Computed values

HSE06 run on monoclinic HfO2 in P21/c, Ca on Hf's site next to N on O's site, charge +1, spin 1, on the O site with 3 Hf at a mean 2.08 Å, about C1 symmetry, nucleus: O with 4 Hf at 2.13 to 2.28 Å, 2.54 Å from the atom with the most spin finished: isotropic ¹⁷O hyperfine constant A_iso = -2.42 MHz, axial component of the ¹⁷O hyperfine tensor, (A∥ − A_iso)/2 = -1.76 MHz, oxygen-17 quadrupole coupling constant (QCC) = -1.10 MHz, asymmetry parameter η = 0.36, ∫(ρ↑ − ρ↓) dV over the atom's Voronoi cell = 0.019 electrons, spin-up minus spin-down s occupation in the atom's PAW sphere = 0.001 electrons
r2SCAN+rVV10 run on supported Ta5 cluster on low-cristobalite SiO2(101) covered with OSiMe3 at 2.4 groups/nm² and OH at 2.4 groups/nm², lowest in energy among the heaped or upright isomers (remark: may include a change of the surface itself; an atom lies within the surface) finished: r_min(Ta-Ta) within the cluster = 2.50 Å, shortest bond length to surface O = 2.10 Å, total Bader charge of the cluster = 1.28 e, net Hirshfeld spin moment of the cluster = 1.0 μB, metal–support adhesion energy of the whole cluster, with the free cluster held in its adsorbed shape (positive if bound) = 2.71 eV
DD-PBE0 on r2SCAN geometries run on interstitial Ir atom in borosilicate glass with a B:Si ratio of 4:15, charge: 0, configurational average over supercells (remark: not checked against measurements; the glass is a bond-switching model) finished: Em (10 Å, from lowest-energy site) = 1.97 eV
binary-encounter-Bethe (BEB) theory on G0W0 levels//ωB97X-D3(BJ) run on gaseous BMe2(NEt2), name: (diethylamino)dimethylborane (remark: not checked against measurements) finished: position of the maximum in the electron ionisation cross-section = 72 eV
RPBE on rescaled r2SCAN geometries run on titanium nitride in Fm-3m, free-standing 1.06 nm thick (100) film, 5 layers of atoms, upper face decorated with ordered nitrogen adatoms at an areal density of 5.6 nm⁻² (remark: not checked against measurements) finished: adsorption energy per N atom relative to ½ N2 (negative = bound, no ZPE) = 1.49 eV
CCSD(T) with measured sublimation enthalpies and rev-vdW-DF2's formation energy of the solid run on reaction Ru(C6H6)(chd)(g) + 3 [AlH(CH3)2]2(g) → RuAl6(s) + 2 C6H6(g) + H2(g) + 6 CH3(g) + 6 CH4(g), chd: 1,3-cyclohexadiene finished: reaction enthalpy ΔH at T = 298 K = 5.48 eV
r2SCAN run on wurtzite aluminum nitride in P6_3mc, nitrogen–nitrogen defect pair (N_{i}–N_{i}), charge +2, Cs symmetry, local vibrational mode: the 3rd highest of 4, mainly a stretch of N-N finished: proportion of the vibrational mode's kinetic energy carried by the other atom of the defect's N pair = 0.47, fraction of the mode's kinetic energy on one N atom 1.37 Å from the defect N atom = 0.39, proportion of the vibrational mode's kinetic energy carried by one atom of the defect's nitrogen pair = 0.06, fraction of the mode's kinetic energy on one N atom 1.34 Å from the defect N atom = 0.05, angle between the c axis and the displacement of the other of the two N atoms in the defect = 70 deg
HSE06 on r2SCAN+rVV10 geometries run on Li-substituted wurtzite Zn0.67Mg0.33O, 8.33% on cation sites, with 4.17% of O sites vacant to compensate, unstressed, one Zn28Mg16Li4O46 SQS, uniform polarity inversion across the flat-layer hexagonal state (remark: not checked against measurements) finished: polarization switching barrier = 53.0 meV per formula unit
rev-vdW-DF2 run on reaction Co(tmeda)* → Co(CH3N(CH3)CH2CHN(CH3)CH3)* + H* on Co/Si-terminated CoSi2(110), tmeda: tetramethylethylenediamine (remark: this method puts whole depositions too far uphill) finished: surface reaction energy ΔE, each adsorbate in its own cell = -0.33 eV
r2SCAN+rVV10 run on amorphous LaAlO3, one Ar atom, at one cell's lowest site, centred 1.93 Å from the nearest atom of the undisturbed glass, closest contact Ar to O 2.83 Å, at rest (remark: a learned potential made the glass; bonds of the glass change) finished: highest harmonic vibrational wavenumber of the guest in the rigid glass = 160 1/cm, 2nd highest harmonic eigenfrequency of the guest with the glass immobilised = 140 1/cm, ω_harm of the guest (3rd highest mode, fixed host) = 90 1/cm
harmonic transition-state theory on RPBE//rev-vdW-DF2 run on decomposition of Si2H6* to SiH3SiH2* + H* over silicon-terminated NbSi2(10-12) with preadsorbed bromine (6.5 atoms/nm²), slab cell with a surface area of 1.53 nm² (remark: the saddle has no imaginary mode on a rigid slab; the surface itself rearranges; any barrier to entering the layer is left out; DFT didn't follow the whole path) finished: log10 of the reactive sticking coefficient at 300 °C, neglecting site blocking by the layer = -16.4
r2SCAN run on amorphous Ga-Zn-O with Ga:Zn = 1:1, O atom (bonded to 2 Ga and 1 Zn; 2.62 Å from the defect) at interstitial H (charge -1; as H on metal; nearest metals Ga at 1.5 Å, Zn at 2.8 Å, Zn at 2.9 Å, Ga at 3.1 Å and Ga at 3.2 Å) (remark: not checked against measurements; a learned potential made the glass; usually not the lowest form at this charge; without the cell's charged background, about 0.2 eV higher per unit of positive charge; with the core hole its sign may differ) finished: initial-state O 1s core-level binding energy shift relative to the O average in the defect-free film = 0.04 eV, initial-state O 1s core-level binding energy shift relative to the same atom in the defect-free structure = -0.07 eV
B2GP-PLYP-D3(BJ)//ωB97X-D3(BJ) run on gas-phase dissociative ionization e⁻ + V(O)Et3 → VEt3 + O⁺ + 2 e⁻ (remark: not checked against measurements) finished: thermochemical onset at 0 K = 20.95 eV
HSE06 run on interstitial Si near the interface of SiO2 on Si(001) (model 3), 0.2 Å into the amorphous SiO2 from interface 1, bonded to 2 O + 2 Si at charge +2, bonded to 1 O + 2 Si at charge 0, Fermi level at the VBM of Si, against Si (remark: one site in one model; the defect moves or rebonds away from this site; its depth differs with its charge; not checked against measurements) finished: ΔEf, charge state +1 = 2.20 eV
r2SCAN with HSE06 band edges run on zirconium silicate in I4_1/amd, barium substituting for silicon, at the chemical-potential limit giving the lowest formation energy, Δμ(Ba) = -5.82 eV, Δμ(Si) = -7.11 eV (elemental references) (remark: not converged with the cell's size; an unsure finite-size correction; not checked against measurements) finished: defect formation energy ΔHD,q (q = +4, EF = EV) = 5.33 eV
HSE06 run on diamond cubic Si in Fd-3m, Te on Si's site next to a vacancy of Si, charge 0, spin 1, about C3v symmetry, nucleus: Si with 4 Si at 2.35 to 2.37 Å, 2.37 Å from the atom with the most spin, mean of 6 alike (remark: the ground state is unsure; the isotropic part lacks core polarization) finished: ²⁹Si A-tensor principal component of least magnitude = -7.45 MHz, middle principal silicon-29 HFC value by magnitude = -8.25 MHz, largest-magnitude principal value of the ²⁹Si hyperfine tensor = -14.8 MHz